When ordered SnSi0.5Ge0.5O3 (C2/m, No. 12) is calculated with HSE06+D3(BJ) (remark: doubtful: it includes the strain energy of another functional's geometry), the enthalpy of mixing ΔH_mix from the Cmcm end members SnGeO3 and SnSiO3 is 12.51 meV atom⁻¹.